First-principles data

RPBE//rev-vdW-DF2 gives (CH3)2NNH2* → CH3N(CH2)NH2* + H* on Cp-precovered Rh(111) (1.9 Cp/nm²) (A = 1.57 nm²) (remark: the reactant is unbound in this method, so this means little) an activation barrier from the adsorbed reactant of 0.92 eV. optB88-vdW//rev-vdW-DF2 gives SiH2Cl2(ads) → SiH2Cl(ads) + Cl(ads) on Si-terminated CoSi2(111) at a Cp precoverage of 4.0 nm⁻² (A = 1.49 nm²) (remark: the same calculation in rev-vdW-DF2 missed its lab check on clean surfaces' barriers; the layer has a lower arrangement that the search missed; the barrier may be too low, as DFT didn't follow the whole path) an activation barrier from the adsorbed reactant of 1.72 eV and an energy of the transition state relative to the gas-phase reactant of 1.14 eV. RPBE//rev-vdW-DF2 predicts that MoOCl4* → MoCl4* + O* on Mo(110) precovered with 5.3 CO/nm² (A = 1.12 nm²) (remark: a pose with a barely broken bond is lower; an adsorbed state may be short-lived; it may split as it lands; the saddle has no imaginary mode on a rigid slab; the layer rearranges into a higher form than its reference, and a lower one may exist; further bonds break past the saddle; the top lies below the separated reactants or products) has an activation barrier from the adsorbed reactant of -0.01 eV. RPBE//rev-vdW-DF2 gives Mo(PF3)6* → Mo(PF3)5* + PF3* on tetragonal MoSi2(112) (Si-terminated) with 1.2 N(CH3)2/nm² preadsorbed (A = 1.65 nm²) (remark: the reactant is unbound in this method, so this means little) an activation barrier from the adsorbed reactant of 1.52 eV. optB88-vdW//rev-vdW-DF2 gives formation of cyclo[CCCHCH(O)CH]* and H* from cyclo[CCHCH(O)CHCH]* on the Ir(100) facet (remark: the same calculation in rev-vdW-DF2 missed its lab check) an activation barrier from the adsorbed reactant of 0.54 eV. optB88-vdW//rev-vdW-DF2 predicts that the reaction AlH(acac)* → AlH* + acac* on Al/Cu-terminated η2-CuAl(001) (axes b < c < a) (acac: acetylacetonate) (remark: the same calculation in rev-vdW-DF2 missed its lab check; a much lower path may exist; DFT didn't follow the whole path) has an activation barrier from the adsorbed reactant of 1.62 eV. RPBE//rev-vdW-DF2 predicts that the reaction Al(MeCp)Cl* → Al(MeCp)* + Cl* on Al-terminated D023-ZrAl3(110) has an activation barrier from the adsorbed reactant of 0.05 eV. r2SCAN+rVV10//rev-vdW-DF2 predicts that the decomposition of SiH3CH3* to SiH2CH3* + H* over silicon-terminated Mo3Si(110) with preadsorbed carbon (11.1 atoms/nm²) (A = 1.35 nm²) (remark: the same calculation in rev-vdW-DF2 missed its lab check on clean surfaces' barriers; the surface itself rearranges; the layer rearranges into a lower form than its reference; an adsorbed state may be short-lived; it may split as it lands; the layer has a lower arrangement that the search missed; counts from the reactant's rearranged layer; may include a further rebuilding of the surface) has an activation barrier from the adsorbed reactant of 0.43 eV. rev-vdW-DF2 gives *Hf(NH3)I → *Hf(NH3) + *I on the Hf/N-terminated HfN(100) facet (remark: this method missed its lab check; the top lies below the separated reactants or products) an activation barrier from the adsorbed reactant of 0.34 eV. rev-vdW-DF2 gives SiF3CH3* dissociation to CH3* + SiF3* on Mo5Si3(110)-Si (remark: this method missed its lab check) an activation barrier from the adsorbed reactant of 1.79 eV and an energy of the transition state relative to the gas-phase reactant of 1.48 eV. r2SCAN+rVV10//rev-vdW-DF2 gives AlCl3* → AlCl2* + Cl* on Al/Ir-terminated IrAl(110) with 7.8 Cl per nm² already adsorbed (A = 1.02 nm²) (remark: the same calculation in rev-vdW-DF2 missed its lab check on clean surfaces' barriers; an adsorbed state may be short-lived; it may split as it lands; the layer rearranges into a higher form than its reference, and a lower one may exist; only an estimate, as no saddle converged; the reactant is unbound in this method, so this means little) an activation barrier from the adsorbed reactant of 0.43 eV. optB88-vdW//rev-vdW-DF2 gives the reaction SiH2Cl2* → SiH2Cl* + Cl* on Ru/Si-terminated CsCl-type RuSi(110) precovered with 12.3 O per nm² (0.97 nm² cell) (remark: the same calculation in rev-vdW-DF2 missed its lab check on clean surfaces' barriers; the surface itself rearranges; it may split as it lands; the layer has a lower arrangement that the search missed; the layer rearranges into a higher form than its reference, and a lower one may exist; the search may have missed a lower arrangement of the layer; may include a further rebuilding of the surface; only an estimate, as no saddle converged) an activation barrier from the adsorbed reactant of 2.23 eV. rev-vdW-DF2 gives the reaction Ru(C6H6)(chd)* → Ru(chd)* + C6H6* on Al-terminated RuAl(100) precovered with 14.9 Al per nm² (1.61 nm² cell, chd: 1,3-cyclohexadiene) (remark: this method missed its lab check on clean surfaces' barriers; the barrier may be too high, as the path starts above the reactants' lowest state; the layer is metastable; DFT didn't follow the whole path) an activation barrier from the adsorbed reactant of 1.60 eV and an energy of the transition state relative to the gas-phase reactant of 0.77 eV. rev-vdW-DF2 predicts that the reaction dmap* → CH3CHCH2N(CH3)CH3* + O* on Al-terminated Ni2Al3(10-11) (dmap: 1-dimethylamino-2-propoxide) (remark: this method missed its lab check) has an activation barrier from the adsorbed reactant of 1.25 eV. r2SCAN+rVV10//rev-vdW-DF2 gives SiH3Cl(ads) → SiH2Cl(ads) + H(ads) on WSi2(112) (tetragonal, Si termination, O precoverage 12.9 nm⁻²) (A = 1.24 nm²) (remark: the same calculation in rev-vdW-DF2 missed its lab check on clean surfaces' barriers; the surface itself rearranges; it may split as it lands; may include a further rebuilding of the surface) an activation barrier from the adsorbed reactant of 1.18 eV. r2SCAN+rVV10//rev-vdW-DF2 gives the reaction Ti(N(CH3)2)3(Cp)* → Ti(N(CH3)2)2(Cp)* + N(CH3)2* on Si/Ti-terminated C54-TiSi2(131) (axes a < b < c) (remark: the same calculation in rev-vdW-DF2 missed its lab check; an adsorbate's ring lies on the surface, and has nearly left its metal) an activation barrier from the adsorbed reactant of 1.04 eV.